Calculated properties

At the PBEsol level, the band of the antisymmetric Si-H stretch of SiH2 bonded to Si (one mode per cell) at the reacting site after the step Si2H6(g) → Si2H5* + H* (at the two atoms of one dimer (bare Si and bare Si)) on Si(001)-2×1 surface without adsorbates (A_cell = 2.4 nm²) (remark: not checked against measurements; the product may have lower forms) shows an infrared intensity (per cell, field normal to the surface) of 14 km/mol.
According to r²SCAN+rVV10, the band of the symmetric C-H stretch of CH2 bonded to C and N (the lower in wavenumber of 2 such; one mode per cell) at the reacting site after the step Hf(NEtMe)4 → Hf(NEtMe)3* + NEtMe* on bare α-quartz SiO2(0001), closed by siloxane bridges (A_cell = 1.4 nm²) (remark: not checked against measurements; the product may have lower forms) has an infrared intensity (per cell, field normal to the surface) of 6.0 km/mol.